We ran rigid-ion Morse (force field) on cubic perovskite SrSiO3 (-0.8% uniaxial deformation along [110]) and found that its total energy per atom referenced to zero strain is 0.475 meV/atom and its σ_uniaxial (tensile > 0) is -1.836 GPa.
We ran DFT-HSE06 on LuIr (P6_3/mmc) (-2.4% uniaxial deformation along [0001]) (remark: doubtful) and found that its total energy per atom referenced to zero strain is 3.971 meV/atom.
When TaPt8 (I4/mmm) (-1.6% uniaxial strain along [100]) is calculated with EAM (force field), the total energy per atom referenced to zero strain is 1.872 meV/atom and the σ_uniaxial (tensile > 0) is -2.519 GPa.
When LuScZnIn (I4/mmm) (+3% biaxial strain in the (110) plane) is calculated with PET-MAD-S 1.6 (machine-learned potential), the total energy per atom referenced to zero strain is 10.58 meV/atom and the mean in-plane stress (negative in compression) is 2.603 GPa.
When CaO2 (C2/c) (under biaxial strain of -1.5% in the (001) plane) is calculated with DFT-PBEsol, the total energy per atom referenced to zero strain is 3.865 meV/atom and the mean in-plane stress (negative in compression) is -3.091 GPa.
When chalcopyrite ZnSiP2 (under biaxial strain of +2% in the (100) plane, other dimensions fixed) is calculated with DFT-r2SCAN, the total energy per atom referenced to zero strain is 9.486 meV/atom and the mean in-plane stress (negative in compression) is 4.006 GPa.
We ran DFT-r2SCAN on hexagonal CrSi2 (under biaxial strain of -3% in the (0001) plane) and found that its total energy per atom referenced to zero strain is 33.75 meV/atom and its mean in-plane stress (negative in compression) is -16.63 GPa.
We ran r2SCAN+D3(BJ)-ATM on zinc-blende ZnSe (F-43m) (+3% uniaxial strain along [001], other dimensions held) and found that its total energy per atom referenced to zero strain is 5.682 meV/atom and its σ_uniaxial (tensile > 0) is 2.671 GPa.
When zinc-blende AlAs (F-43m) (+2.4% shear strain between [001] and [110]) is calculated with MACE-MPA-0+D3(BJ) (machine-learned potential), the total energy per atom referenced to zero strain is 2.004 meV/atom and the σ_shear is 1.177 GPa.
When CaIn2PbBr6 (R3) (+1.5% uniaxial deformation along [0001]) is calculated with SevenNet-0 (machine-learned potential), the total energy per atom referenced to zero strain is 0.226 meV/atom and the σ_uniaxial (tensile > 0) is 0.103 GPa.
When β-HgS (+0.5% uniaxial deformation along [001]) is calculated with DFT-r2SCAN, the total energy per atom referenced to zero strain is 0.038 meV/atom and the σ_uniaxial (tensile > 0) is 0.100 GPa.
When 2H-WSe2 (+0.5% uniaxial deformation along [11-20]) is calculated with r2SCAN+D3(BJ), the total energy per atom referenced to zero strain is 0.283 meV/atom and the σ_uniaxial (tensile > 0) is 0.941 GPa.
We ran r2SCAN+D3(BJ) on ZrSn2S2Se4 (P3m1) (-2.4% uniaxial deformation along [0001]) and found that its total energy per atom referenced to zero strain is 1.499 meV/atom and its σ_uniaxial (tensile > 0) is -0.829 GPa.
We ran DFT-r2SCAN on Zn2SnSiO6 (R3) (under biaxial strain of +2.4% in the (11-20) plane) and found that its total energy per atom referenced to zero strain is 12.82 meV/atom and its mean in-plane stress (negative in compression) is 8.440 GPa.
We ran DFT-PBEsol on cubic TiS2 (Fd-3m) (under biaxial strain of -0.75% in the (110) plane) and found that its total energy per atom referenced to zero strain is 0.746 meV/atom and its mean in-plane stress (negative in compression) is -0.868 GPa.
We ran SCAN+rVV10 on orthorhombic perovskite LaScO3 (under biaxial strain of +1.6% in the (001) plane) and found that its total energy per atom referenced to zero strain is 5.595 meV/atom and its mean in-plane stress (negative in compression) is 4.338 GPa.
We ran rev-vdW-DF2 on Sc4TiO8 (C2/m) (under biaxial strain of +1.5% in the (010) plane) and found that its total energy per atom referenced to zero strain is 4.246 meV/atom and its mean in-plane stress (negative in compression) is 3.667 GPa.
We ran OFR2 on 2H delafossite AgAlO2 (+3.38% [11-20]/[0001] shear strain) and found that its total energy per atom referenced to zero strain is 0.718 meV/atom and its σ_shear is 0.613 GPa.
We ran BEEF-vdW on Ga2AlPAs2 (I-4m2) (under biaxial strain of +0.8% in the (001) plane) and found that its total energy per atom referenced to zero strain is 0.941 meV/atom and its mean in-plane stress (negative in compression) is 0.887 GPa.
When α-Ti (+2% uniaxial deformation along [0001]) is calculated with GFN1-xTB (tight binding), the total energy per atom referenced to zero strain is 4.480 meV/atom and the σ_uniaxial (tensile > 0) is 3.211 GPa.
When Mg5SSe4 (I4/mmm) (+1.5% biaxial strain in the (001) plane, other dimensions held) is calculated with DFT-PBEsol, the total energy per atom referenced to zero strain is 4.238 meV/atom and the mean in-plane stress (negative in compression) is 2.270 GPa.
We ran DFT-r2SCAN on AlP (P4_2/mnm) (under biaxial strain of +1% in the (100) plane) and found that its total energy per atom referenced to zero strain is 1.812 meV/atom and its mean in-plane stress (negative in compression) is 1.384 GPa.
We ran vdW-DF3-opt1 on wurtzite ZnTe (P63mc) (+1.2% biaxial strain in the (10-10) plane) and found that its total energy per atom referenced to zero strain is 1.714 meV/atom and its mean in-plane stress (negative in compression) is 1.098 GPa.
When InCl (Cmcm) (-0.75% biaxial strain in the (001) plane) is calculated with DFT (LDA), the total energy per atom referenced to zero strain is 0.487 meV/atom and the mean in-plane stress (negative in compression) is -0.196 GPa.